First-principles data

* HfWO5 in Pmn21: r²SCAN electron effective mass 0.77 m_0
* Co6FeMn in P4/mmm, tetragonal: GGA-PBEsol theoretical density 9.399 g/cm3, average nearest-neighbor distance ⟨dNN⟩ 2.422 Å, cell parameter a 3.448 Å, unit cell dimension c 6.900 Å, ⟨d⟩ from the Co site to its 12 NNs 2.439 Å